At the DFT-r2SCAN level, LaTa₂Ni₉ (space group R3̄m) shows a colour CIELAB (L*) of 85, a colour CIELAB (a*) of -2, a colour CIELAB (b*) of 5 and a colour CIELAB (C*) of 5.
At the DFT-r2SCAN level, Cu₅AgAu₂ (space group Pbam) shows a colour CIELAB (L*) of 84, a colour CIELAB (a*) of 1, a colour CIELAB (b*) of 11 and a colour CIELAB (C*) of 11.
At the DFT-r2SCAN level, YPdP (space group Pnma) shows a colour CIELAB (L*) of 73, a colour CIELAB (a*) of 0.00, a colour CIELAB (b*) of 0.00 and a colour CIELAB (C*) of 0.00.
According to DFT-r2SCAN, Sc₆NiSn₂ (space group P6̄2m) has a colour CIELAB (L*) of 71, a colour CIELAB (a*) of -6, a colour CIELAB (b*) of 0.00 and a colour CIELAB (C*) of 6.
According to DFT-r2SCAN, Sr₂Pd₆Ge (space group P3̄m1) has a colour CIELAB (L*) of 77, a colour CIELAB (a*) of -1, a colour CIELAB (b*) of 4 and a colour CIELAB (C*) of 4.
According to DFT-r2SCAN, La2CuAu (space group Pmc21) has a colour CIELAB (L*) of 80, a colour CIELAB (a*) of 2, a colour CIELAB (b*) of 11 and a colour CIELAB (C*) of 12.
At the DFT-r2SCAN level, Ba₂Pt₆ZnGe (space group C2/m) shows a colour CIELAB (L*) of 77, a colour CIELAB (a*) of 0.00, a colour CIELAB (b*) of -1 and a colour CIELAB (C*) of 1.
At the DFT-r2SCAN level, Pt₃B₂ (space group R3̄c) shows a colour CIELAB (L*) of 75, a colour CIELAB (a*) of 0.00, a colour CIELAB (b*) of 0.00 and a colour CIELAB (C*) of 0.00.